cubic perovskite Cl3CsMg was studied in PET-OMAD-S (machine-learned potential), where its average volume per atom equals 25 Å³/atom.

Within r²SCAN+SOC, Zr2N in P42/mnm is found to have a density of electronic states g(E) within roughly 0.4 eV on either side of the Fermi level of 0.462 states/eV per atom.

ScIn3N4 in P-43m was studied in r2SCAN meta-GGA, where its lattice parameter a equals 4.965 Å, its density equals 6.044 g/cc and its average nearest-neighbor distance ⟨d_NN⟩ equals 2.125 Å.

Within HSE06 hybrid DFT, GeMg2O6Sn in No. 146 is found to have a computed energy gap of 5.0 eV.

Within SG4, Br3ClI2Rb2 in No. 160 is found to have a hole eff. mass (directional harmonic avg.) of 1.359 mₑ, an isotropic shear modulus μ (Hill approximation) of 3.26 GPa, an isotropic Young's modulus in the Voigt–Reuss–Hill (VRH) scheme of 8.58 GPa, a frequency of the highest optical mode at Γ in the computed cell of 236.6 cm-1, a mixing enthalpy with respect to R-3m RbIBr2 and R-3m RbICl2 of 2.163 meV per atom and a polycrystalline Poisson's ratio ν (Hill average) of 0.316.

Within r2SCAN meta-GGA, GaInN2 in No. 156 (-3% strain applied along the [0001] axis) is found to have an average lateral strain of 0.845 %.

ScIn2AlN4 in Amm2 was studied in GGA-PBEsol, where its Debye temperature from elastic wave velocities equals 455.8 K.

Within SevenNet-0 (machine-learned potential), FeO3Ru in No. 38 (remark: not the ground state; doubtful: it relaxed to a cell whose proportions differ from the given one's by over 8%; without LO-TO splitting) is found to have a highest optical phonon frequency at Γ of 467 cm-1.